Within ωB97X-D3(BJ), gaseous AsBr3⁻ (doublet, anion of: arsenic tribromide) is found to have a harmonic wavenumber (mode 1 of 6 in ascending order) of 16 cm-1, a harmonic wavenumber (mode 2 of 6 in ascending order) of 67 cm-1, a harmonic wavenumber (mode 3 of 6 in ascending order) of 93 cm-1, a harmonic wavenumber (mode 4 of 6 in ascending order) of 155 cm-1, a harmonic wavenumber (mode 5 of 6 in ascending order) of 164 cm-1 and a harmonic wavenumber (mode 6 of 6 in ascending order) of 298 cm-1.

Within HSE06, an O atom (bonded to 2 Si at 1.63 to 1.64 Å with an angle of 131°; 3.5 Å from the defect's centre; 1.7 Å into the Si from the interface) at a Si dangling bond (backed by three Si, a model of the Pb1 centre) (charge -1; 0.7 Å into the Si from the interface) in a stack of SiO2 film on the Si(001) substrate in model 3 (remark: one small model of the interface) is found to have an intrinsic-atomic-orbital (IAO) charge of O (ground state) of -0.92 e.

Within PBEsol on HSE06 geometries, interstitial H in quartz (SiO2) in P3221, trigonal (charge 0, spin 1/2, about C2 symmetry, nucleus: Si with 4 O at 1.61 Å, 2.81 Å from the atom with the most spin, mean of 2 alike) (remark: this charge is never the stable one) is found to have a net spin on the atom (in its Voronoi cell) of 0.000 electrons.

Within RPBE on PBEsol geometries, N on an interstitial site at the 90° (edge) 1/2⟨110⟩ dislocation in Cu in Fm-3m, cubic (Burgers vector 1/2⟨110⟩, line along ⟨112⟩, glide plane (111), one defect per 8.7 Å of line) (remark: the same calculation in r2SCAN missed its lab check) is found to have a binding energy to the dislocation (positive if they attract) of 0.35 eV.

A Si atom (bonded to O and 3 C) of intact adsorbed SiMe3(OMe) on clean (0001) face of Al2O3 in the alpha phase (coverage 0.73 per nm²) was studied in r2SCAN ΔSCF on r2SCAN+rVV10 geometries (remark: its lab check passed, but had no case like this; at best metastable, as a reacted form is lower), where its core-level Si 2p3/2 binding energy (from the vacuum level of the adsorbate-free surface, calibrated to one measured line) equals 106.78 eV.

Within r2SCAN + Boltzmann transport with a constant mean free path, W2NiB2 in Immm, orthorhombic (r2SCAN structure, axes a < b < c) (remark: this method missed its lab check; the bands' parts of the mean Hall coefficient nearly cancel, so unequal scattering could change even its sign) is found to have an ordinary weak-field Hall coefficient at 295 K (negative if electron-like) (field along a) of 6.90 ×10⁻¹⁰ m³/C, an ordinary weak-field Hall coefficient at 295 K (negative if electron-like) (field along b) of -4.83 ×10⁻¹⁰ m³/C, an ordinary weak-field Hall coefficient at 295 K (negative if electron-like) (field along c) of 3.95 ×10⁻¹⁰ m³/C and an ordinary weak-field Hall coefficient at 295 K (negative if electron-like) (averaged over directions) of 2.00 ×10⁻¹⁰ m³/C.

Within rev-vdW-DF2//PBE0-D3(BJ), the gas-phase reaction SiH2(CH3)2 → SiHCH3 + CH4 (remark: the same calculation in ωB97M-V missed its lab check on main-group barriers) is found to have an activation enthalpy at 298 K (one step) of 274.4 kJ/mol.

Within PBEsol, the jump of one solute Si atom into a neighboring Au vacancy in Au in Fm-3m (2.92 Å jump with fractional vector 0, 0.5, 0.5) (remark: not checked against measurements; another atom leaves its site on the way) is found to have an energy barrier of 0.05 eV.

Measurements on Al (Fm-3m) at ambient pressure find a = 4.04 Å. Within r2SCAN, Al in Fm-3m, cubic (under a constant hydrostatic pressure of 4 GPa) is found to have a lattice constant a of 3.936 Å.

the Ni(111) surface with a 2,4-pentanedionate adlayer (0.85 nm² cell, acac: acetylacetonate) was studied in RPBE//rev-vdW-DF2 (remark: not checked against measurements), where its mean formation energy per adsorbate (1.2 per nm², against CH4(g), H2O(g) and H2(g)) equals 6.91 eV, its mean formation energy per adsorbate (2.4 per nm², against CH4(g), H2O(g) and H2(g)) equals 7.14 eV, its mean formation energy per adsorbate (3.5 per nm², against CH4(g), H2O(g) and H2(g)) equals 7.53 eV and its mean formation energy per adsorbate (4.7 per nm², against CH4(g), H2O(g) and H2(g)) equals 7.77 eV.

Within B3LYP-D4/C-PCM with 12 explicit outer waters, [Pb(C2H3O2)(H2O)3]+ in water (roughly square pyramidal, singlet, ligand bound by 2 carboxyl O; ligand, in any protonation state: acetate) is found to have a mean bond length from Pb to the ligand's carboxyl O of 2.616 Å, a mean bond length from Pb to water of 2.571 Å, a number of hydrogen bonds donated to the outer waters of 6 and a number of hydrogen bonds accepted from the outer waters of 4.

Interstitial C in GaAs (charge +1, spin 1/2, about C2v symmetry, nucleus: C with 1 Ga at 1.90 Å and 2 As at 1.92 Å, part of the defect and with the most spin) was studied in DD-PBE0 on HSE06 geometries, where its isotropic ¹³C hyperfine coupling a equals 81.1 MHz, its axial ¹³C hyperfine coupling b (A∥ = a + 2b) equals 56.8 MHz and its net spin on the atom (in its Voronoi cell) equals 0.632 electrons.

the gas-phase reaction Al(CH3)3 + Si(OCH3)(OSiH3)3 → Al(OSi(OSiH3)3)(CH3)2 + C2H6 (second reactant: a molecular model of a methoxy group; surface modeled: silica) was studied in ωB97M-V//ωB97X-D3(BJ) (remark: not checked against measurements; the new group bends back onto the metal, which a surface may not allow), where its reaction enthalpy at 298 K equals -220.8 kJ/mol, its Gibbs energy of reaction at 100 °C and 1 bar equals -198.0 kJ/mol, its Gibbs energy of reaction at 200 °C and 1 bar equals -193.2 kJ/mol, its Gibbs energy of reaction at 300 °C and 1 bar equals -188.5 kJ/mol and its Gibbs energy of reaction at 400 °C and 1 bar equals -183.9 kJ/mol.

Within optB88-vdW//rev-vdW-DF2, SiCl2N(CH3)2* → SiClN(CH3)2* + Cl* on the Si-terminated C54-TiSi2(111) surface (remark: not checked against measurements) is found to have a reaction energy (each species adsorbed separately) of 0.43 eV.

gaseous Mg(NH2) (name: amidomagnesium) was studied in binary-encounter-Bethe (BEB) theory on Hartree-Fock orbitals with an ωB97M-V threshold (remark: not checked against measurements), where its peak total electron-impact ionization cross section equals 6.31 Å² and its electron energy at the peak of the ionization cross section equals 54 eV.

Within r2SCAN with semicore states, a Ga atom (bonded to 4 O at 1.83 to 1.88 Å) (the lower in coupling of 2 such) in amorphous indium gallium oxide with an atomic In:Ga ratio of 1:1 (defect-free, quenched sample 4) (remark: such values missed their lab check; a learned potential made the glass) is found to have a quadrupole coupling C_Q of ⁷¹Ga of -13.3 MHz.